DFT-LDA predicts that CoSc₂Si₂ [No. 12] (remark: doubtful: it includes the strain energy of another functional's geometry) has a heat of formation of -0.94 eV atom⁻¹.